Calculated properties

Within HSE06 on r2SCAN geometries, an O atom (bonded to 3 In and 1 Ga at 1.84 to 2.36 Å) in amorphous InGaZnO_x (In/Ga/Zn molar ratio 2/1/1) (defect-free, quenched sample 8) (remark: such values missed their lab check; a learned potential made the glass) is found to have a quadrupole coupling C_Q of ¹⁷O of -2.08 MHz. Within PW6B95-D3(BJ)//ωB97X-D3(BJ), the reactant complex of the gas-phase insertion SiH(N(CH3)2)3 + GeH2 → CH3N(CH3)Si(GeH3)(N(CH3)2)N(CH3)CH3 (singlet) (remark: not checked against measurements) is found to have an enthalpy at 298 K relative to the separated reactants of -99.5 kJ/mol. Within PBEsol ΔSCF on r2SCAN+rVV10 geometries, an N atom (in C5H12CuNO; bonded to 3 C and Cu) of the adsorbed product of the step O-H* + Cu(dmap)2 → O-Cu(dmap)* + Hdmap (dmap = 1-dimethylamino-2-propoxo) on hydroxylated α-cristobalite SiO2(101) (single silanols, 4.9 OH/nm²) (coverage 0.61 per nm²) (remark: its lab check passed, but had no case like this; the product may have lower forms) is found to have a core-level N 1s binding energy (from the vacuum level of the adsorbate-free surface, calibrated to one measured line) of 406.52 eV. an additional O atom in a-Ta39Al14N47 (in one cell, at the highest saddle of the easiest endless path, with nearby atoms Al 1.90, Al 1.94, Ta 1.99 Å away, without zero-point energy) was studied in PBEsol on rescaled r2SCAN geometries (remark: not checked against measurements; the glass itself settled at a site, which makes this unsure; a most stable site has a host atom moved to another place, and a lower one may have been missed; an unconverged hop may be higher; for H in metallic glasses such barriers are mostly above the measured ones; a learned potential made the glass), where its activation energy of diffusion equals 2.32 eV. Within HSE06-D3(BJ) on r2SCAN+rVV10 geometries, a single Br atom on free-standing monolayer 1H-WSe2 with two Se vacancies, one per face, as close together as possible (where it lands) is found to have a net spin moment of 1 μB, a size of the largest atomic moment that opposes the main one (in its PAW sphere) of 0.08 μB, a size of the largest atomic moment (in its PAW sphere) of 0.48 μB and a calculated gap between the filled and empty levels at Γ (in a periodic sheet of 79 atoms) of 1.06 eV. the reaction of adsorbed AlH3 with adsorbed CuCl to form adsorbed AlH3Cl and an adsorbed copper atom on Al/Cu-terminated θ-CuAl2(101) was studied in r2SCAN+rVV10//rev-vdW-DF2 (remark: the same calculation in rev-vdW-DF2 missed its lab check), where its activation barrier from the separately adsorbed reactants equals 0.27 eV. Within harmonic transition-state theory on rev-vdW-DF2, the reaction MoO(acac)2(OH)* → MoO(acac)2* + OH* on Mo(111) (acac: acetylacetonate) (remark: this method missed its lab check on barriers; close to its periodic image, so may depend on the cell's size) is found to have a log10 of the forward rate constant in s⁻¹ (200 °C) of 9.8, a log10 of the forward rate constant in s⁻¹ (300 °C) of 10.5, a log10 of the forward rate constant in s⁻¹ (400 °C) of 11.0 and a log10 of the backward rate constant in s⁻¹ (300 °C, per site at unit coverages) of 11.1. The S-Ga pair (S_Si–Ga_Si) in Si-I (net spin 0 μB at charge +1 and 1 μB at charge 0) was studied in DD-r2SCAN (remark: such values missed their lab check), where its vertical emission energy if radiative (electron capture at charge +1) equals 0.21 eV, its vertical photoionization energy (electron release from charge 0) equals 0.30 eV, its vertical emission energy if radiative (hole capture at charge 0) equals 0.85 eV and its vertical photoionization energy (hole release from charge +1) equals 0.94 eV. Within r²SCAN, MgZnO2 (Pmc21) with 6.25% of the Mg sites occupied by Mo (1.3×10²¹ cm⁻³) (ordered alloy, periodic array of neutral dopants, at the undoped r2SCAN lattice, site symmetry 1, no spin-orbit coupling) (remark: not checked against measurements; another form is close in energy, and other methods may prefer it) is found to have a calculated mean energy of the majority-spin Mo d level in the gap (above the valence band edge) of 1.80 eV, a calculated bottom of the majority-spin Mo d level in the gap (above the valence band edge) of 1.71 eV, a calculated top of the majority-spin Mo d level in the gap (above the valence band edge) of 1.91 eV, a filling of the majority-spin Mo d level in the gap of 100 % and a share on Mo of the majority-spin Mo d level in the gap of 76 %. Within harmonic transition-state theory on rev-vdW-DF2, the reaction AlH2(hfac)* → AlH(hfac)* + H* on Cu(111) (hfac: hexafluoroacetylacetonate) (remark: this method missed its lab check on barriers; the saddle is mainly another motion than the bond's breaking) is found to have a log10 of the backward rate constant in s⁻¹ (300 °C, per site at unit coverages) of 10.8 and a log10 of the reaction probability per collision from the gas (300 °C) of 0.0. Interstitial N in 3C-SiC in F-43m (3C polytype, charge 0, C2v symmetry, local vibrational mode: the 2nd highest of 4, mostly of atoms other than the defect's N) was studied in r²SCAN, where its share of the mode's kinetic energy (on a C 1.39 Å from the defect's N) equals 0.74, its share of the mode's kinetic energy (on a nearby Si, the higher in share of 2 such) equals 0.10 and its share of the mode's kinetic energy (on a nearby Si, the lower in share of 2 such) equals 0.10. Within HSE06 on r2SCAN geometries, an O atom (bonded to 3 Zn; to 4 Zn without the defect; 3.85 Å from the defect) at an O vacancy with one H 3.5 Å away (charge -1; as H on metal; the missing O was bonded to 1 In and 3 Zn; the metals nearest to the vacant site are In at 1.6 Å, Zn at 1.9 Å, Zn at 2.6 Å, Zn at 2.6 Å and Zn at 3.0 Å) in a-In-Zn-O (cation ratio In:Zn = 1:5) (remark: such values missed their lab check; a learned potential made the glass; metals trap two of the electrons, and in HSE06 such forms are almost never as stable as charge +1; includes a lasting rearrangement of the glass) is found to have a quadrupole coupling C_Q of ¹⁷O of 3.66 MHz. Se-doped monoclinic Hf0.5Zr0.5O2 (P21/c) with Se on 1.56% of anion sites (stress-free, one quasi-random Hf16Zr16O63Se cell) was studied in LDA (remark: not checked against measurements), where its mean optical permittivity equals 5.33. a ferroelectric Pca2_1 Hf0.5Zr0.5O2(001) film sandwiched between O-terminated RuO2(100) electrodes under short-circuit conditions (6 cation planes thick, ordered alloy, rutile RuO2 strained to fit the film, abrupt single-domain model, polarization counted from cubic fluorite, polarity named as it started, at the interface that the polarization points toward) was studied in r2SCAN+rVV10 (remark: not checked against measurements; the film distorted out of its phase; the film reconstructed here), where its distance from the film's outermost cations to the electrode's first plane equals 1.57 Å, its buckling of the electrode's first plane equals 0.51 Å, its Bader charge of the nearer half of the electrode equals -1.77 e/nm², its mean Bader charge of the film's outermost O equals -1.12 e and its greatest height of the film's O beyond its outermost cations equals 1.33 Å. A Zn atom (bonded to 3 O and 1 H; to 4 O without the defect; 1.84 Å from the defect) at an O vacancy holding one H (charge +1; as H on metal; the missing O was bonded to 1 Ga and 3 Zn; nearest metals Ga at 1.8 Å, Zn at 2.3 Å, Zn at 2.4 Å, Zn at 2.5 Å and Zn at 3.6 Å) in a-Ga-Zn-O (cation ratio Ga:Zn = 1:2) was studied in r²SCAN (remark: not checked against measurements; a learned potential made the glass; without the cell's charged background, about 0.2 eV higher per unit of positive charge; with the core hole its sign may differ), where its initial-state Zn 1s binding-energy shift (relative to its element's mean in the defect-free film) equals 0.69 eV and its initial-state Zn 1s binding-energy shift (relative to the same atom without the defect) equals 0.39 eV. Within RPBE on r2SCAN geometries, Cd in an interstitial position in WSi2 (tungsten silicide) in I4/mmm, #139 (remark: not checked against measurements; may not be converged with the cell's size; a lower, disordered structure isn't counted; it pushes an atom of Si off its site) is found to have a solution energy (against bulk Cd) of 8.02 eV. Within r²SCAN, Mg-substituted ZnS in the layered hexagonal phase, kept flat, with Mg at 8.33% cation-site occupancy (stress-free, one quasi-random Zn44Mg4S48 cell) (remark: not checked against measurements) is found to have an energy relative to the wurtzite phase of 323.2 meV per formula unit. the first transition state in the aqueous cleavage of the Si-O bond of Si(OH)3-OPO(OH)2 (a cluster model of phosphosilicate glass) by water (helped by NH3) (3 further explicit waters, etchant at 1 mol/L, associative path; at this point: Si-O forms and H transfer) was studied in ωB97M-V/SMD//B3LYP-D4, where its Si-O Wiberg bond order (bond to the leaving group) equals 0.60, its intrinsic atomic orbital charge on the central Si equals 1.88 e, its intrinsic atomic orbital charge on the leaving O equals -0.99 e and its Si-O Wiberg bond order (forming bond) equals 0.46. Within HSE06 on r2SCAN geometries, an H atom (neighbours Ga at 1.54 Å (which has 3 O); nearest O at 2.57 and 2.57 Å) at an O vacancy holding one H (charge -1; as H on metal; the missing O was bonded to 3 Ga; nearest metals Ga at 1.9 Å, Ga at 2.2 Å, Ga at 2.5 Å, Ga at 2.5 Å and Ga at 2.9 Å) in a-In-Ga-O (cation ratio In:Ga = 1:2) (remark: such values missed their lab check, which had only other elements; a learned potential made the glass; metals trap two of the electrons, and in HSE06 such forms are almost never as stable as charge +1; includes a lasting rearrangement of the glass) is found to have a quadrupole coupling C_Q of ²H of 0.086 MHz and a field-gradient asymmetry η of 0.06. Within BEEF-vdW on rescaled rev-vdW-DF2 geometries, Br in place of one Si atom 5.4 Å below the Si-terminated C49-TiSi2(021) surface (axes a < c < b) (remark: the same calculation in rev-vdW-DF2 missed its lab check on pure metals; the real surface would probably be partly covered by its own adatoms) is found to have a substitution energy (Br taken from gaseous HBr minus ½ H2, Si returned to solid Si) of 3.21 eV. Within HSE06, O interstitial near the amorphous HfO2/amorphous InGa3Zn2O8 interface (0.7 Å into the amorphous HfO2 from interface 1, bonded to 1 O at charge +2, bonded to 2 Hf + 2 Zn at charge -2) (remark: one site in one model; includes a wider rearrangement of the stack; not converged with the cell's size; its depth differs with its charge; this method missed its lab check) is found to have an effective correlation energy U (charge +1) of 0.05 eV and an effective correlation energy U (charge 0) of 0.96 eV. Within r²SCAN, interstitial H in amorphous In-Ga-Mg oxide (In:Ga:Mg = 1:1:1) (charge +1, as a hydroxyl whose O is bonded to Ga at 1.87 Å, Mg at 2.05 Å, In at 2.39 Å, with the next O 1.73 Å from H) (remark: a learned potential made the glass; this method's wavenumbers just missed their lab check) is found to have a harmonic O-H stretch wavenumber of 3207 cm-1, a O-H bond length of 0.990 Å and a Bader charge of H of 0.59 e. Within HSE06, the Si-La pair (Si_Al–La_Al) in α-Al2O3 in R-3c, #167 (in its lowest form at each charge) (remark: not checked against measurements) is found to have a change in formation energy at a hydrostatic volume change of -1.5% (charge +1, Fermi level at the valence band top) of 359 meV, a change in formation energy at a hydrostatic volume change of +1.5% (charge +1, Fermi level at the valence band top) of -350 meV, a change in formation energy at -2% biaxial strain in the (001) plane (charge +1, Fermi level at the valence band top) of 1120 meV, a change in formation energy at +2% biaxial strain in the (001) plane (charge +1, Fermi level at the valence band top) of -818 meV, a change in formation energy at -1% strain under uniaxial stress along [100] in the most favourable orientation (charge +1, Fermi level at the valence band top) of 190 meV and a change in formation energy at +1% strain under uniaxial stress along [100] in the most favourable orientation (charge +1, Fermi level at the valence band top) of -149 meV. Within DD-r2SCAN, a Ge atom occupying a Ti lattice site in anatase (TiO2) (net spin 1 μB at charge +1 and 0 μB at charge 0) (remark: the host also self-traps holes; from an extrapolated curve; such barriers missed their lab check, and real ones can be far lower) is found to have a classical capture barrier from the configuration-coordinate curves (hole capture at charge 0) of 0.03 eV and a Marcus capture barrier (hole capture at charge 0) of 0.04 eV. Within HSE06 ΔSCF on r2SCAN+rVV10 geometries, a surface O atom (bonded to H and Zr, and to In of the adsorbate; level with the adsorbate-free surface's top heavy atom) beside the adsorbed product of the step O-H* + InMe3 → O-InMe2* + CH4 on hydroxylated (-111) surface of monoclinic ZrO2 (2.3 terminal OH/nm², 2.3 bridging OH/nm², 2.3 H2O/nm²) (coverage 0.75 per nm²) (remark: its lab check passed, but had no case like this; the product may have lower forms) is found to have a core-level O 1s binding energy (from the vacuum level of the adsorbate-free surface, calibrated to one measured line) of 536.05 eV and a core-level O 1s binding-energy shift (relative to the substrate's own line) of 1.54 eV. Within ωB97M-V/SMD//B3LYP-D4 with no outer waters, [Pt(C2H8N2)2]²⁺ in aqueous solution (square planar, singlet, ligand bound by 4 amine N; ligand, in any protonation state: ethylenediamine) is found to have a Wiberg bond order from Pt to the ligand's amine N of 0.42. Ta(CO)2 adsorbed on N-terminated ε-TaN(10-11) was studied in rev-vdW-DF2, where its net Bader charge on the adsorbate equals -1.14 e, its work function change on adsorption (one adsorbate per 1.12 nm²) equals 0.11 eV and its highest harmonic wavenumber of the adsorbate equals 1167 cm-1. Within r2SCAN+rVV10, the reaction P=O + HCl → P(Cl)-OH of one molecule with one P=O bond in phosphosilicate glass with one P to eight Si (modelled as Si32P4O74) (at one 1.45 Å bond picked as typical, with the attacked P bonded to O at 1.45, O at 1.57, O at 1.58 and O at 1.58 Å, and the double bond's O to 1 P) (remark: this method missed its lab check on reaction energies; the glass is a bond-switching model) is found to have a free energy of reaction (each gas at 1 bar, 25 °C) of 1.41 eV, a free energy of reaction (each gas at 1 bar, 400 °C) of 2.01 eV and a free energy of reaction (each gas at 1 bar, 900 °C) of 2.80 eV. Within r²SCAN, Re in P6_3/mmc, #194 (remark: not checked against measurements) is found to have a bulk ballistic conductance per area at 300 K (along [11-20]) of 1.11 ×10¹⁵ S/m². Within r²SCAN, a Ga atom (bonded to 4 O; to 5 O without the defect; 2.02 Å from the defect) at an O vacancy with one H 2.3 Å away (charge +1; as H on metal; the missing O was bonded to 1 In, 1 Ga and 2 Zn; the metals nearest to the vacant site are Ga at 2.0 Å, Zn at 2.2 Å, Zn at 2.4 Å, In at 3.0 Å and Ga at 3.1 Å) in amorphous InGaZnO4 (remark: such values missed their lab check; a learned potential made the glass) is found to have a quadrupole coupling C_Q of ⁷¹Ga of 32.3 MHz and a field-gradient asymmetry η of 0.69. gaseous Sn(SH) (name: (sulfanyl)tin) was studied in binary-encounter-Bethe (BEB) theory on G0W0 levels//ωB97X-D3(BJ) (remark: this method missed its lab check), where its peak total electron-impact ionization cross section equals 9.69 Å². The reaction Sn-O + H2O → Sn-OH + H-O of one molecule with one Sn-O bond in a-SnO2 (at one 2.22 Å bond picked as typical, with the attacked Sn bonded to 7 O, and the leaving O to 3 Sn at angles of 113° and 139° to the bond, in the product) was studied in r2SCAN+rVV10 (remark: a learned potential made the glass; other bonds change too; the attacked bond doesn't fully break), where its Bader charge of the attacked Sn equals 2.60 e, its Bader charge of the leaving O equals -1.29 e, its Bader charge of the molecule's O equals -1.30 e and its Bader charge of the transferred H equals 0.62 e.